First-principles data

monoclinic Zn₂MoO₄(SeO₃) (space group P2₁) by DFT-r2SCAN (remark: signs depend on the cell's orientation) -> electro-optical coefficient r61 0.42 pm/V, electro-optical coefficient r22 0.05 pm/V
monoclinic Ba₂TeO₅ (space group C2) by DFT-r2SCAN (remark: signs depend on the cell's orientation) -> electro-optical coefficient r22 0.91 pm/V, electro-optical coefficient r63 -0.77 pm/V, electro-optical coefficient r52 -0.68 pm/V, electro-optical coefficient r41 -0.53 pm/V, electro-optical coefficient r32 -0.40 pm/V, electro-optical coefficient r43 -0.40 pm/V